At the PBE0-D3(BJ) on r2SCAN+rVV10 geometries level, the reaction S-S + HBr → S-Br + H-S of one molecule with one S-S bond in glassy GeS$_2$ (at a single 2.05 Å bond chosen to give a low transition state, with the attacked S bonded to 1 S and 1 Ge and the departing S bonded to 1 S and 1 Ge at 101° to the bond) (remark: a learned potential made the glass) shows a calculated gap of the cell at Γ (before the molecule comes) of 2.79 eV, a calculated gap of the cell at Γ (with the molecule beside it, before it reacts) of 2.81 eV and a calculated gap of the cell at Γ (in the product) of 2.76 eV.